Simulation summary

According to optB88-vdW//rev-vdW-DF2, Ti(NH2)Cl4* dissociation into TiCl4* and NH2* on the N/Ti-terminated TiN(100) surface (remark: the same calculation in rev-vdW-DF2 missed its lab check) has an activation energy from the adsorbed reactant of 1.09 eV.

According to rev-vdW-DF2, the reaction (Cp)* → cyclo[CCHCHCHCH]* + H* on Si-terminated CoSi2(111) precovered with 2.0 Co(Cp) per nm² (supercell area of 1.49 nm²) (remark: this method missed its lab check on clean surfaces' barriers) has an activation energy from the adsorbed reactant of 0.47 eV and a reverse activation energy relative to the separately adsorbed products of 0.71 eV.

At the optB88-vdW//rev-vdW-DF2 level, NO* + * → N* + O* on Co(0001), with * a surface site (remark: the same calculation in rev-vdW-DF2 missed its lab check) shows an activation energy from the adsorbed reactant of 0.95 eV.

According to rev-vdW-DF2, the fragmentation of adsorbed Al(C2H5)2Cl into Al(C2H5)Cl and C2H5 adspecies on Al-terminated RuAl(100) (remark: this method missed its lab check; the saddle has no imaginary mode on a rigid slab) has an activation energy from the adsorbed reactant of 0.73 eV and a transition-state energy referenced to the vapour-phase reactant of -1.22 eV.

According to optB88-vdW//rev-vdW-DF2, the reaction Ru(Cp)* → Ru(cyclo[CCHCHCHCH])* + H* on Ru(0001) precovered with 3.9 CN per nm² (supercell area of 1.02 nm²) (remark: the same calculation in rev-vdW-DF2 missed its lab check on clean surfaces' barriers) has an activation energy from the adsorbed reactant of 1.14 eV and a reverse activation energy relative to the separately adsorbed products of 0.86 eV.

At the rev-vdW-DF2 level, the reaction CH3CH* → CH3* + CH* on Al-terminated Al3Ta(110) (remark: this method missed its lab check) shows an activation energy from the adsorbed reactant of 1.43 eV.

At the r2SCAN+rVV10//rev-vdW-DF2 level, *CH3CCHC(CH2)O → *CH3CCHCCH2 + *O on the Al/Co-terminated CoAl(110) facet (remark: the same calculation in rev-vdW-DF2 missed its lab check; the slab's lower magnetic state isn't used) shows an activation energy from the adsorbed reactant of 0.66 eV.

According to optB88-vdW//rev-vdW-DF2, the reaction MoO(NH3)* → MoO(NH2)* + H* on Mo/N-terminated β-Mo2N(001) (remark: the same calculation in rev-vdW-DF2 missed its lab check) has an activation energy from the adsorbed reactant of 0.50 eV.

At the r2SCAN+rVV10//rev-vdW-DF2 level, the elementary step CHCHO* + * → C2H2* + O* on Cu(111) (remark: the same calculation in rev-vdW-DF2 missed its lab check) shows an activation energy from the adsorbed reactant of 1.64 eV.

At the rev-vdW-DF2 level, the reaction Mo(N(CH3)2)2* → Mo(CH3NCH2)(N(CH3)2)* + H* on Si-terminated hexagonal MoSi2(10-11) (remark: this method missed its lab check; the barrier may be too low, as DFT didn't follow the whole path) shows an activation energy from the adsorbed reactant of 0.88 eV.

According to RPBE//rev-vdW-DF2, loss of one H atom from adsorbed CH3NH to the surface, forming CH3N* and H*, on Si-terminated Mo3Si(110) has an activation energy from the adsorbed reactant of 1.46 eV.

At the RPBE//rev-vdW-DF2 level, SiCl2N(CH3)2* ⟶ SiClN(CH3)2* + Cl* at the Ni-terminated (100) facet of δ-phase Ni2Si (lattice constants b < a < c) shows an activation energy from the adsorbed reactant of 0.33 eV.